{"compound": "amorphous WO3 slab with a surface OH density of 4.1 per nm², modeling the native oxide on tungsten", "system": "reaction O-H* + Ru(EtCp)2 → O-Ru(EtCp)* + EtCpH (Ru(EtCp)2 = bis(ethylcyclopentadienyl)ruthenium) at a full inhibitor layer of trimethoxy(propyl)silane (bound by Si(nPr)(OMe)3 + H* → SiC5H13O2* + CH4O; 2.0 per nm²), less one molecule per cell,, 1.46 nm² supercell", "method": "rev-vdW-DF2//r2SCAN+rVV10", "remark": "not checked against measurements; from a constrained structure, not a true saddle; one patch of a glass that a learned potential made", "saddle-point energy relative to the isolated reactants [eV]": 0.15, "energy barrier with respect to the adsorbed state [eV]": 1.15, "E_TS(inhibited) − E_TS(uninhibited), each at its best site [eV]": 0.15}